CCSD(T)//ωB97X-D3(BJ) run on the gas-phase protolysis WOF4 + CH3CH(CH3)OH → WO(CH3CH(CH3)O)F3 + HF (remark: the same calculation in ωB97M-V missed its lab check on transition metals' reaction enthalpies) finished: ΔrH(298 K) = -11.8 kJ mol⁻¹
ωB97M-V//ωB97X-D3(BJ) run on gas-phase ligand exchange Cp2WH2 + TiCl₄ → Cp2W(H)Cl + TiHCl₃ (remark: not checked against measurements) finished: ΔrH(298 K) = 94.2 kJ mol⁻¹, free enthalpy of reaction ΔrG at 100 °C and 1 bar = 87.5 kJ mol⁻¹, free enthalpy of reaction ΔrG at 200 °C and 1 bar = 85.8 kJ mol⁻¹, free enthalpy of reaction ΔrG at 300 °C and 1 bar = 84.0 kJ mol⁻¹, free enthalpy of reaction ΔrG at 400 °C and 1 bar = 82.2 kJ mol⁻¹
ωB97M-V//ωB97X-D3(BJ) run on gas-phase protolytic release of cyclopentadiene from CpRh(butadiene) by HBr, leaving Rh(CH₂CHCHCH₂)Br (remark: this method missed its lab check on transition metals' reaction enthalpies) finished: ΔrH(298 K) = 79.0 kJ mol⁻¹, free enthalpy of reaction ΔrG at 100 °C and 1 bar = 63.3 kJ mol⁻¹, free enthalpy of reaction ΔrG at 200 °C and 1 bar = 59.6 kJ mol⁻¹, free enthalpy of reaction ΔrG at 300 °C and 1 bar = 56.1 kJ mol⁻¹, free enthalpy of reaction ΔrG at 400 °C and 1 bar = 52.8 kJ mol⁻¹
r2SCAN-D4//ωB97X-D3(BJ) run on gas-phase protolysis Ru(acac)2(CO)2 + N2H4 → Ru(NH2NH)(acac)(CO)2 + Hacac, Hacac: acetylacetone (enol), acac: acetylacetonate (remark: the same calculation in ωB97M-V missed its lab check on transition metals' reaction enthalpies) finished: ΔrH(298 K) = 58.6 kJ mol⁻¹
r2SCAN-D4//ωB97X-D3(BJ) run on bimolecular gas-phase abstraction step H + Nb(CH₃)₃Cl₂ → Nb(CH₂)(CH₃)₂Cl₂ + H₂ (remark: the same calculation in ωB97M-V missed its lab check on transition metals' reaction enthalpies; a species has a lower, rearranged form) finished: ΔrH(298 K) = -43.0 kJ mol⁻¹
PW6B95-D3(BJ)//ωB97X-D3(BJ) run on gas-phase reaction Ta(CH₃)Cl₂F₂ + HF → TaCl₂F₃ + CH₄ (remark: the same calculation in ωB97M-V missed its lab check on transition metals' reaction enthalpies) finished: ΔrH(298 K) = -162.5 kJ mol⁻¹
PBE0-D3(BJ)//ωB97X-D3(BJ) run on the gas-phase silylation WBr5 + SiHCl3 → W(SiCl3)Br4 + HBr (remark: not checked against measurements; strong spin-orbit coupling is left out) finished: ΔrH(298 K) = 69.0 kJ mol⁻¹
PW6B95-D3(BJ)//ωB97X-D3(BJ) run on the gas-phase protolysis Ni(CH2CHCH2)2 + CH3CH2OH → Ni(CH2CHCH2)(CH3CH2O) + CH3CHCH2 (remark: the same calculation in ωB97M-V missed its lab check on transition metals' reaction enthalpies) finished: ΔrH(298 K) = 59.8 kJ mol⁻¹
ωB97M-V//ωB97X-D3(BJ) run on gas-phase protolysis Nb((CH3)3CN)(N(CH3)2)3 + N2H4 → Nb((CH3)3CN)(N(CH3)2)2(NH2NH) + HN(CH3)2 (remark: this method missed its lab check on transition metals' reaction enthalpies) finished: ΔrH(298 K) = -24.2 kJ mol⁻¹, free enthalpy of reaction ΔrG at 100 °C and 1 bar = -28.2 kJ mol⁻¹, free enthalpy of reaction ΔrG at 200 °C and 1 bar = -29.5 kJ mol⁻¹, free enthalpy of reaction ΔrG at 300 °C and 1 bar = -30.9 kJ mol⁻¹, free enthalpy of reaction ΔrG at 400 °C and 1 bar = -32.4 kJ mol⁻¹
PBE0-D3(BJ)//ωB97X-D3(BJ) run on gas-phase reaction Sn(CH₃O)Cl₃ + CH₃OH → Sn(CH₃O)₂Cl₂ + HCl finished: ΔrH(298 K) = 57.7 kJ mol⁻¹
PBE0-D3(BJ)//ωB97X-D3(BJ) run on the gas-phase silylation SiF4 + SiHCl3 → SiCl3SiF3 + HF (remark: not checked against measurements) finished: ΔrH(298 K) = 149.8 kJ mol⁻¹
ωB97M-V//ωB97X-D3(BJ) run on the gas-phase protolysis GeH2Cl2 + H2 → GeH3Cl + HCl finished: ΔrH(298 K) = 57.0 kJ mol⁻¹, free enthalpy of reaction ΔrG at 100 °C and 1 bar = 49.7 kJ mol⁻¹, free enthalpy of reaction ΔrG at 200 °C and 1 bar = 48.1 kJ mol⁻¹, free enthalpy of reaction ΔrG at 300 °C and 1 bar = 46.7 kJ mol⁻¹, free enthalpy of reaction ΔrG at 400 °C and 1 bar = 45.4 kJ mol⁻¹
r2SCAN-D4//ωB97X-D3(BJ) run on the gas-phase protolysis Sc(N(CH3)2)3 + HCOOH → Sc(N(CH3)2)2(HCOO) + HN(CH3)2 (remark: the same calculation in ωB97M-V missed its lab check on transition metals' reaction enthalpies) finished: ΔrH(298 K) = -163.0 kJ mol⁻¹
r2SCAN-D4//ωB97X-D3(BJ) run on gas-phase reaction SiH₂I₂ + Si(CH₃)₃(N(CH₃)₂) → SiH₂IN(CH₃)₂ + SiI(CH₃)₃ (remark: not checked against measurements) finished: ΔrH(298 K) = -36.0 kJ mol⁻¹
PBE0-D3(BJ)//ωB97X-D3(BJ) run on the gas-phase protolysis Nb(NH2)2Cl3 + NH3 → Nb(NH2)3Cl2 + HCl (remark: the same calculation in ωB97M-V missed its lab check on transition metals' reaction enthalpies) finished: ΔrH(298 K) = 64.9 kJ mol⁻¹
ωB97M-V//ωB97X-D3(BJ) run on homogeneous gas reaction in which TaBr₅ and BCl₃ swap ligands to yield TaBr₄Cl and BBrCl₂ (remark: not checked against measurements) finished: ΔrH(298 K) = 7.6 kJ mol⁻¹, free enthalpy of reaction ΔrG at 100 °C and 1 bar = 1.0 kJ mol⁻¹, free enthalpy of reaction ΔrG at 200 °C and 1 bar = -1.0 kJ mol⁻¹, free enthalpy of reaction ΔrG at 300 °C and 1 bar = -3.0 kJ mol⁻¹, free enthalpy of reaction ΔrG at 400 °C and 1 bar = -5.0 kJ mol⁻¹
PW6B95-D3(BJ)//ωB97X-D3(BJ) run on gas-phase oxidative addition Rh(C₂H₄)(acac) + H₂S → RhH(C₂H₄)(acac)(SH), acac = pentane-2,4-dionate, acac: acetylacetonate (remark: the same calculation in ωB97M-V missed its lab check on transition metals' reaction enthalpies) finished: ΔrH(298 K) = -99.0 kJ mol⁻¹
PW6B95-D3(BJ)//ωB97X-D3(BJ) run on gas-phase abstraction step [Cu(dmap)2] + OH → [Cu(CH₃N(CH₃)CH₂C(CH₃)O)(dmap)] + H₂O, dmap: 1-dimethylamino-2-propoxide (remark: the same calculation in ωB97M-V missed its lab check on transition metals' reaction enthalpies) finished: ΔrH(298 K) = -212.2 kJ mol⁻¹
r2SCAN-D4//ωB97X-D3(BJ) run on the gas-phase oxidative addition IrCl(CO)3 + CH4 → IrH(CH3)Cl(CO)3 (remark: the same calculation in ωB97M-V missed its lab check on transition metals' reaction enthalpies) finished: ΔrH(298 K) = 48.4 kJ mol⁻¹
PBE0-D3(BJ)//ωB97X-D3(BJ) run on gas-phase abstraction Co(EtCp)2 + OH → Co(cyclo[C(CH2CH2)CHCHCHCH])(EtCp) + H2O (remark: the same calculation in ωB97M-V missed its lab check on transition metals' reaction enthalpies; a species has a lower, rearranged form) finished: ΔrH(298 K) = -70.8 kJ mol⁻¹
r2SCAN-D4//ωB97X-D3(BJ) run on gas-phase reaction BBr₂OH + H₂O → BBr(OH)₂ + HBr finished: ΔrH(298 K) = -64.6 kJ mol⁻¹
ωB97M-V//ωB97X-D3(BJ) run on gas-phase CpH elimination InCp + CH₃OH → In(CH₃O) + HCp finished: ΔrH(298 K) = 69.5 kJ mol⁻¹, free enthalpy of reaction ΔrG at 100 °C and 1 bar = 59.8 kJ mol⁻¹, free enthalpy of reaction ΔrG at 200 °C and 1 bar = 58.1 kJ mol⁻¹, free enthalpy of reaction ΔrG at 300 °C and 1 bar = 56.5 kJ mol⁻¹, free enthalpy of reaction ΔrG at 400 °C and 1 bar = 55.1 kJ mol⁻¹
PBE0-D3(BJ)//ωB97X-D3(BJ) run on gas-phase reaction Al(CH₃O)₂F + CH₃OH → Al(CH₃O)₃ + HF finished: ΔrH(298 K) = 46.6 kJ mol⁻¹
PBE0-D3(BJ)//ωB97X-D3(BJ) run on gas-phase reaction W(NH₂)F₅ + NH₃ → W(NH₂)₂F₄ + HF (remark: the same calculation in ωB97M-V missed its lab check on transition metals' reaction enthalpies) finished: ΔrH(298 K) = 36.9 kJ mol⁻¹